rev-vdW-DF2//r2SCAN+rVV10 gives benzoic acid adsorbed on methylated a-SiO$_{2}$ (SiOCH model) with 2.8 Si-CH$_{3}$ and 1.4 OH per nm² (1.45 nm² cell) (remark: not checked against measurements; one patch of a glass that a learned potential made; the slab may have a lower form) a molecular ΔE$_{ads}$ (negative for binding) of -0.81 eV.
optB88-vdW//r2SCAN+rVV10 gives tricarbonyl(trimethylenemethane)ruthenium adsorbed on a full inhibitor layer of trimethylamine (bound by NMe3 → C3H8N* + ½ H2; 3.2 per nm²), less one molecule per cell, on clean (0001) surface of ruthenium (1.57 nm² cell) (remark: not checked against measurements; it binds more strongly between the inhibitors) a molecular ΔE$_{ads}$ (negative for binding) of -0.89 eV.
optB88-vdW//r2SCAN+rVV10 predicts that (tert-butyl)(dimethylamino)dimethylsilane adsorbed on amorphous Si3N4 with 4.3 NH2 and 4.3 NH per nm² (1.16 nm² cell) (remark: not checked against measurements; one patch of a glass that a learned potential made; the slab has a lower form) has a molecular ΔE$_{ads}$ (negative for binding) of -0.86 eV.
optB88-vdW//r2SCAN+rVV10 predicts that tetrakis(dimethylamido)hafnium adsorbed on a full inhibitor layer of (dimethylamino)trimethylsilane (bound by SiMe3(NMe2) → SiC5H14N* + ½ H2; 2.0 per nm²), less one molecule per cell, on bare W(110) (1.48 nm² cell) (remark: not checked against measurements) has a molecular ΔE$_{ads}$ (negative for binding) of -1.86 eV.
r2SCAN+rVV10 predicts that bis(acetylacetonato)dioxomolybdenum adsorbed on a full inhibitor layer of acetylacetone (enol) (bound by Hacac → C5H7O2* + ½ H2; 3.3 per nm²), less one molecule per cell, on bare Mo(110) (1.54 nm² cell) (remark: not checked against measurements; the inhibitors move aside, over an unknown barrier) has a molecular ΔE$_{ads}$ (negative for binding) of -2.95 eV.
rev-vdW-DF2//r2SCAN+rVV10 gives tetrakis(dimethylamido)hafnium adsorbed on a full inhibitor layer of trimethoxy(phenyl)silane (bound by SiPh(OMe)3 + H* → SiC8H11O2* + CH4O; 2.5 per nm²), less one molecule per cell, on a-HfO$_{2}$ slab with 6.7 surface OH per nm² (1.19 nm² cell) (remark: not checked against measurements; one patch of a glass that a learned potential made; the reference layer relaxed to a lower form) a molecular ΔE$_{ads}$ (negative for binding) of -0.82 eV.
optB88-vdW//r2SCAN+rVV10 predicts that bis(ethylbenzene)molybdenum adsorbed on a full inhibitor layer of aniline (bound by aniline + OH* → C6H6N* + H2O; 4.5 per nm²) on amorphous Al2O3 with 7.2 OH per nm² (1.11 nm² cell) (remark: not checked against measurements; crowded by its periodic images; one patch of a glass that a learned potential made; the slab has a lower form) has a molecular ΔE$_{ads}$ (negative for binding) of -0.99 eV.
r2SCAN+rVV10 predicts that MoCl5 adsorbed on bare NiAl(110) (0.92 nm² cell) (remark: not checked against measurements) has a molecular ΔE$_{ads}$ (negative for binding) of -3.66 eV.
optB88-vdW//r2SCAN+rVV10 predicts that SiH2I2 adsorbed on a full inhibitor layer of aniline (bound by aniline → C6H6N* + ½ H2; 4.5 per nm²), less one molecule per cell, on bare TiN(100) (1.78 nm² cell) (remark: not checked against measurements) has a molecular ΔE$_{ads}$ (negative for binding) of -0.90 eV.
r2SCAN+rVV10 gives tetrakis(tert-butoxo)hafnium adsorbed on a full inhibitor layer of ethanol (bound by EtOH → C2H5O* + ½ H2; 4.7 per nm²), less one molecule per cell, on clean (111) surface of copper (1.48 nm² cell) (remark: not checked against measurements) a molecular ΔE$_{ads}$ (negative for binding) of -0.97 eV.